## CaCd3F8 in Pm-3m
PET-OMAD-S (machine-learned potential) results
transverse speed of sound in a polycrystal: 2.356 km/s
elastic Debye temperature: 335.0 K

## LiNaRb2S2 in C2
HSE results
remark: doubtful
hole mass (harmonic mean over directions): 1.232 m_e

## gallium orthovanadate (GaVO4) in C2/m
HSE results
volume: 11.4 Å³ per atom

## Si2Ta2TiZr in I4mm
HSE results
volume: 17.3 Å³ per atom

## zinc diarsenide (ZnAs2) in I4_122
PBEsol on HSE06 bands with spin–orbit coupling results
electron mobility at 300 K (mean over directions): 654.8 cm²/(V s)
electron mobility at 300 K (in the basal plane): 480.7 cm²/(V s)
electron mobility at 300 K (along c): 1003 cm²/(V s)
hole mobility at 300 K (mean over directions): 492.4 cm²/(V s)
hole mobility at 300 K (in the basal plane): 373.6 cm²/(V s)
hole mobility at 300 K (along c): 730.2 cm²/(V s)
lab value: ZnAs2 (P21/c): hole mobility = 50 cm²/(V s); ZnAs2 (monoclinic): hole mobility = 50 cm²/(V s) (1e+16 carriers per cm³, 297 K, Hall mobility, p-type, approximate); ZnAs2 (monoclinic, P21/c): electron mobility = 500 cm²/(V s)

## Mg2PbSe4Sn in Pmm2
r²SCAN results
lowest optical phonon at the zone centre (negative if imaginary): -54.81 cm⁻¹

## YCd2PO6 in R-3
MGGAC results
mean electron mass: 0.35 electron masses

## Ba2BiLaO6 in Fm-3m
GGA-PBEsol results
computed band gap: 2.42 eV
lab value: Ba2BiLaO6 (phase not stated): optical gap = 1.77 eV (powder, square-root (indirect-type) extrapolation, diffuse reflectance)